SrCa₂Fe₆As₆ (C2/m) by r2SCAN meta-GGA → heat of formation -0.6 eV atom⁻¹
Zn₃PCl₃ (Pm) by r²SCAN+rVV10 → heat of formation -1.0 eV atom⁻¹
Ba₅La₃Te₈ (R-3m) by r²SCAN+rVV10 → heat of formation -2.0 eV atom⁻¹
BiRuO₄ (P2₁/c) by r2SCAN meta-GGA → heat of formation -1.2 eV atom⁻¹
RbNF₆ (R-3) by r2SCAN meta-GGA → heat of formation -0.8 eV atom⁻¹
CdSb₂ (P4₃2₁2) by r²SCAN+rVV10 → heat of formation 0.0 eV atom⁻¹
Rh7SnBi2Te2 (C2/m) by r2SCAN meta-GGA → heat of formation -0.2 eV atom⁻¹
SnGe4Te4Se (R3m) by r²SCAN+rVV10 → heat of formation -0.1 eV atom⁻¹
Cs₂CdMnCl₆ (Fm-3m) by r²SCAN+U+rVV10 → heat of formation -1.9 eV atom⁻¹
YGe (I4₁/amd) by r2SCAN meta-GGA → heat of formation -0.9 eV atom⁻¹
MoCrCo₂ (Fm-3m) by r2SCAN meta-GGA → heat of formation 0.1 eV atom⁻¹
perovskite-type cadmium metagermanate by r2SCAN meta-GGA → heat of formation -1.6 eV atom⁻¹